Computed values

Formula & Space group & Method & Result \\
\hline
silver copper tantalum oxide (AgCu$_{4}$Ta$_{3}$O$_{12}$) & P$\bar{1}$ & r2SCAN+U & bulk modulus 208 GPa \\
Cd$_{3}$HgSb$_{4}$AsP$_{3}$ & P2$_{1}$ & hybrid DFT (HSE06) & volume 29.6 Å³ per atom \\